Calculated properties

1. Ga₂InTm₅ in #140: DFT-r2SCAN volumetric mass density 9.01 g cm⁻³, decomposition energy (negative if stable) -13 meV/atom, DOS at EF 0.57 per eV per atom
2. MoGeAs in C2/m: DFT-r2SCAN volumetric mass density 7.98 g cm⁻³, decomposition energy (negative if stable) 55 meV/atom, E_coh 4.28 eV atom⁻¹, DOS at EF 0.11 per eV per atom
3. B2CS in P-4m2: r²SCAN+rVV10 volumetric mass density 3.11 g cm⁻³, E_coh 6.04 eV atom⁻¹
4. TiTa4Nb4 in I4/mmm: DFT-r2SCAN volumetric mass density 11.77 g cm⁻³, decomposition energy (negative if stable) 26 meV/atom, E_coh 6.89 eV atom⁻¹, DOS at EF 1.32 per eV per atom
5. Li₄F₃ in #166: DFT-r2SCAN volumetric mass density 2.10 g cm⁻³, decomposition energy (negative if stable) 54 meV/atom, E_coh 3.94 eV atom⁻¹, DOS at EF 0.05 per eV per atom
6. Ni₂PrP₂ in #139: DFT-r2SCAN volumetric mass density 7.08 g cm⁻³, decomposition energy (negative if stable) 2 meV/atom, DOS at EF 0.34 per eV per atom
7. Sc₅Li₃Te₈ in #166: r²SCAN+rVV10 volumetric mass density 5.20 g cm⁻³, decomposition energy (negative if stable) 15 meV/atom, E_coh 4.25 eV atom⁻¹, DOS at EF 0.34 per eV per atom
8. W₁₂TiAl₇O₄₈ in #1: DFT-r2SCAN volumetric mass density 5.04 g cm⁻³, decomposition energy (negative if stable) 27 meV/atom, E_coh 6.44 eV atom⁻¹
9. Sc2TlP in R-3m: DFT-HSE06 volumetric mass density 6.15 g cm⁻³, decomposition energy (negative if stable) -16 meV/atom
10. Al₁₅Mg₂₄TlN₃₂ in #1, no spin: r²SCANh volumetric mass density 3.48 g cm⁻³
11. Ti₃GeO₇ in #11: DFT-r2SCAN volumetric mass density 4.21 g cm⁻³, decomposition energy (negative if stable) 79 meV/atom, E_coh 6.33 eV atom⁻¹
12. ZnCd₂Hg₂Te₅ in #119: r²SCAN+rVV10 volumetric mass density 6.63 g cm⁻³, decomposition energy (negative if stable) 11 meV/atom, E_coh 2.20 eV atom⁻¹
13. SrAg6Si2 in P4/mmm: r²SCAN+rVV10 volumetric mass density 7.82 g cm⁻³, decomposition energy (negative if stable) 28 meV/atom, E_coh 3.55 eV atom⁻¹, DOS at EF 0.27 per eV per atom
14. ZnCd₄Se₅ in #82: DFT-r2SCAN volumetric mass density 5.51 g cm⁻³, decomposition energy (negative if stable) 4 meV/atom, E_coh 2.62 eV atom⁻¹
15. Ga₆Sr₄O₁₂Te in #217: DFT-r2SCAN volumetric mass density 4.06 g cm⁻³, decomposition energy (negative if stable) 33 meV/atom, E_coh 5.02 eV atom⁻¹
16. Y7Cu2Te2 in Imm2: r²SCAN+rVV10 volumetric mass density 5.63 g cm⁻³, decomposition energy (negative if stable) -7 meV/atom, E_coh 4.65 eV atom⁻¹, DOS at EF 0.63 per eV per atom
17. V₅C₂ in #2: DFT-r2SCAN volumetric mass density 5.87 g cm⁻³, decomposition energy (negative if stable) 56 meV/atom, E_coh 5.95 eV atom⁻¹, DOS at EF 0.58 per eV per atom
18. strontium dioxide in #15: DFT-r2SCAN volumetric mass density 4.41 g cm⁻³, E_coh 4.57 eV atom⁻¹; vs expt.: SrO2 (tetragonal, I4/mmm): density 4.78 g/cm³ (298 K)
19. Pt₂Si₃ in #194: DFT-r2SCAN volumetric mass density 9.91 g cm⁻³, decomposition energy (negative if stable) 17 meV/atom, E_coh 5.61 eV atom⁻¹, DOS at EF 0.24 per eV per atom
20. Sn₂TcLa₅ in #72: r²SCAN+rVV10 volumetric mass density 6.87 g cm⁻³, decomposition energy (negative if stable) 50 meV/atom, E_coh 4.91 eV atom⁻¹, DOS at EF 0.55 per eV per atom
21. Y7Cu16TiO32 in P1: r²SCAN+U volumetric mass density 6.11 g cm⁻³, decomposition energy (negative if stable) 28 meV/atom
22. AlCdSbTe in #25: r²SCAN+rVV10 volumetric mass density 5.09 g cm⁻³, decomposition energy (negative if stable) 64 meV/atom, E_coh 2.91 eV atom⁻¹
23. C15 HfW2 in Fd-3m: DFT-r2SCAN volumetric mass density 16.62 g cm⁻³, decomposition energy (negative if stable) -166 meV/atom, E_coh 7.60 eV atom⁻¹, DOS at EF 0.36 per eV per atom; vs expt.: density 16.8 g/cm³ (approximate)
24. TaSiAs in P4/nmm: r²SCAN+rVV10 volumetric mass density 9.84 g cm⁻³, decomposition energy (negative if stable) -50 meV/atom, E_coh 5.98 eV atom⁻¹, DOS at EF 0.24 per eV per atom